Simulation summary

Cu₂HgGeS₂Te₂ (space group #5), +2% biaxial strain in the (010) plane | PET-OMat-S (machine-learned potential) (remark: without LO-TO splitting) | highest-frequency Γ mode without LO–TO splitting: 298 cm-1